Simulation summary

crystal & theory & remark & result \\
\hline
NiGe/InGaP2(001) Schottky contact & r²SCAN with HSE06 band edges & this method failed a lab check: a barrier's change between two contacts on one III–V crystal; this method failed a lab check: a barrier's change between two nitrides or other such compounds on Si or Ge & electron barrier 0.841 eV; hole barrier 0.892 eV \\
rhombohedral Sb2Te2Se(0001) grown on tetragonal CaZnF4(112) & r²SCAN+rVV10 with HSE06 band edges & - & valence offset (film less substrate) 5.05 eV; conduction offset (film less substrate) -2.57 eV \\
monolayer MoS2 on Ti(10-10) & r²SCAN+rVV10 & the sheet didn't stay whole & unrelaxed work of separation 5.34 J/m²; spacing 1.44 Å; work function of the contact 3.80 eV; change of vacuum level on adding the sheet 1.41 eV \\
F-43m BN(110) on Fm-3m SrS(100) & r²SCAN+rVV10 with HSE06 band edges & - & valence offset (film less substrate) -2.62 eV; conduction offset (film less substrate) -0.249 eV \\
cubic BaS(100) on rhombohedral RbPrSe2(10-14) & r²SCAN+rVV10 & - & work of separation 0.880 J/m²; shortest distance across 2.97 Å; interface dipole -0.621 eV \\
P-4m2 Si3Ge(112) [diamond structure (110)] on Pm-3m KMgF3(110), fit 2 & r²SCAN+rVV10 with HSE06 band edges & - & valence offset (film less substrate) 7.08 eV; conduction offset (film less substrate) -1.89 eV \\
cubic Cu(111) contact to orthorhombic BaB2Se6(001) & r²SCAN+rVV10 with HSE06 band edges & this method failed a lab check: a barrier's change between two metals on one substrate & electron barrier 0.950 eV; hole barrier 1.64 eV \\
monoclinic TaSb2(20-1) contact to orthorhombic Sr3P4(010) & r²SCAN+rVV10 with HSE06 band edges & this method failed a lab check: a barrier's change between two metals on one substrate & electron barrier 0.870 eV; hole barrier 0.631 eV \\